First-principles data

We ran r2SCAN on CaPd₃O₄ in Pm3̄n and found that its density is 7.35 g/cm³, its energy above competing phases is -104 meV/atom and its cohesive energy is 4.57 eV/atom.
When PtAu₃ in R3̄m is calculated with r2SCAN, the net moment is 0.00 μB/atom.
When 3R-molybdenum sulfide selenide in R3m is calculated with r²SCAN with the gap of HSE06, with independent particles, the film's extinction coefficient k at 365 nm is 2.29 and the film's refractive index n at 365 nm is 3.91.
We ran an index that was given by hand on CuNbO3 in R3c (gap: HSE06, wavelength: 193, period: 100, width: 30, height: 150) (remark: with an index that was given by hand) and found that its wire-grid extinction ratio at 193 nm is 59.5 dB, its wire-grid transmittance at 193 nm is 28 %, its film's refractive index n at 193 nm is 2.21 and its film's extinction coefficient k at 193 nm is 1.18.
When the (010) surface of PbYBiZrO6 in P-1 is calculated with r²SCAN+rVV10, the surface energy is 0.17 J/m2.
We ran a learned potential, harmonic, on a structure that the potential relaxed and DFT didn't on LiGaAl2O5 in Ima2 and found that its lowest optical phonon at Γ (negative if imaginary) by a learned potential is 74 cm⁻¹, its highest phonon at Γ without the LO shift by a learned potential is 906 cm⁻¹, its lowest phonon among the waves that double the cell (negative if imaginary) by a learned potential is 77 cm⁻¹, its most imaginary phonon (negative, or 0 if there is none) by a learned potential is 0 cm⁻¹, its top of the phonon spectrum by a learned potential is 1001 cm⁻¹ and its mean phonon frequency by a learned potential is 453 cm⁻¹.
We ran r²SCAN, Reuss's bound at 300 K on V₃Cr₃GeSi in Ia3̄ and found that its Reuss bulk modulus at 300 K by r2SCAN is 223.9 GPa.
We ran r2SCAN on LuCuAsO in P4/nmm and found that its volume is 15.7 Å³/atom.
When the (100) surface of La₂NiMnO₆ (lanthanum nickel manganite) in P2₁/c is calculated with r²SCAN+U, the surface energy is 1.47 J/m2.
We ran AMSET (on r²SCAN's bands) on MoO₃ (molybdenum trioxide) in P2₁ (wavelength: 355, thickness: 2000, diameter: 50, bias: 3, gap: HSE06, bands: semilocal, shift: 0.29) (remark: with an input set by hand) and found that its mobility of electrons in the photodiode is 56.3 cm²/(V s) and its mobility of holes in the photodiode is 7.8 cm²/(V s).
When cubic scandium oxide in Ia3̄ is calculated with DD-RSH-CAM, the calculated band gap is 7.24 eV. In experiments on it, the band gap is 5.7 eV.
When LaTe₃S in P4/nmm is calculated with r²SCAN+rVV10, the calculated band gap is 0.00 eV.